Calculated properties

According to LDA, tetragonal Ba2TiSnO6 in P4/mmm (biaxial ε_∥ = -3%, (110) plane) has a perpendicular strain ε_⊥ along the (110) normal of 1.998 %. According to PBE, tetragonal In2AlAs3 in I-4m2 (biaxial ε_∥ = -1.2%, (110) plane) has a perpendicular strain ε_⊥ along the (110) normal of 1.202 %. According to PBEsol, tetragonal Pb2ZrSnO6 in P4mm (biaxial ε_∥ = -1%, (110) plane) has a perpendicular strain ε_⊥ along the (110) normal of 0.800 %. According to PBE, tetragonal LaIn2Sn in P4/mmm (biaxial ε_∥ = +1%, (110) plane) has a perpendicular strain ε_⊥ along the (110) normal of -0.715 %. At the PBE level, tetragonal Ta3Ga2 in P4/mbm (biaxial ε_∥ = +2%, (110) plane) shows a perpendicular strain ε_⊥ along the (110) normal of -1.452 %. At the PBEsol level, Cu2ZnSnS4 in I-42m (+0.75% biaxial strain in the (110) plane) shows a perpendicular strain ε_⊥ along the (110) normal of -0.604 %. At the PBEsol level, tetragonal Hg2BrI in I4mm (biaxial ε_∥ = +2%, (110) plane) shows a perpendicular strain ε_⊥ along the (110) normal of -1.008 %. At the PBE level, tetragonal CdZnS2 in P-4m2 (biaxial ε_∥ = +0.5%, (110) plane) shows a perpendicular strain ε_⊥ along the (110) normal of -0.650 %. According to PBE, tetragonal zirconium oxide in P42/nmc (biaxial ε_∥ = +1.5%, (110) plane) has a perpendicular strain ε_⊥ along the (110) normal of -0.616 %. At the PBE level, W3MoGeSi7 in I4mm (-3% biaxial strain in the (110) plane) shows a perpendicular strain ε_⊥ along the (110) normal of 1.682 %. According to PBE, tetragonal W2Al in P42/mnm (biaxial ε_∥ = -0.5%, (110) plane) has a perpendicular strain ε_⊥ along the (110) normal of 0.358 %. At the PBE level, tetragonal Ce2SnSiO8 in I-4m2 (biaxial ε_∥ = -2%, (110) plane) shows a perpendicular strain ε_⊥ along the (110) normal of 2.775 %. At the PBEsol level, FeCo6Pt in P4/mmm (+0.75% biaxial strain in the (110) plane) shows a perpendicular strain ε_⊥ along the (110) normal of -0.537 %. At the r2SCAN level, tetragonal Sr3ZrTi2O9 in P4/mmm (biaxial ε_∥ = +1%, (110) plane) shows a perpendicular strain ε_⊥ along the (110) normal of -0.645 %. At the r2SCAN level, chalcopyrite AIS in I-42d (biaxial ε_∥ = -2%, (110) plane) shows a perpendicular strain ε_⊥ along the (110) normal of 2.198 %. According to r2SCAN, tetragonal TaNb2WRu2 in P4mm (biaxial ε_∥ = -0.75%, (110) plane) has a perpendicular strain ε_⊥ along the (110) normal of 0.788 %. At the PBEsol level, tetragonal Hf2ZrNbO8 in P-4m2 (biaxial ε_∥ = -0.5%, (110) plane) shows a perpendicular strain ε_⊥ along the (110) normal of 0.245 %. At the PBE level, tetragonal Cr3P in I-42m (biaxial ε_∥ = -1%, (110) plane) shows a perpendicular strain ε_⊥ along the (110) normal of 0.756 %. According to PBEsol, tetragonal Ba2HgFeS4 in P4/mmm (biaxial ε_∥ = -1%, (110) plane) has a perpendicular strain ε_⊥ along the (110) normal of 0.494 %. At the PBE level, tetragonal Cs2NaAuCl6 in I4/mmm (biaxial ε_∥ = +2.4%, (110) plane) shows a perpendicular strain ε_⊥ along the (110) normal of -0.733 %. According to PBE, CuAu-type MgIn (biaxial ε_∥ = +1%, (110) plane) has a perpendicular strain ε_⊥ along the (110) normal of -0.636 %. At the PBE level, Ruddlesden-Popper Sr3Fe2O6 (biaxial ε_∥ = +1.2%, (110) plane) shows a perpendicular strain ε_⊥ along the (110) normal of -0.582 %. At the PBEsol level, tetragonal niobium phosphide in I41md (biaxial ε_∥ = +0.75%, (110) plane) shows a perpendicular strain ε_⊥ along the (110) normal of -0.313 %. According to PBE, tetragonal Ti4CoNiCu2 in P4mm (biaxial ε_∥ = +3.6%, (110) plane) has a perpendicular strain ε_⊥ along the (110) normal of -2.836 %.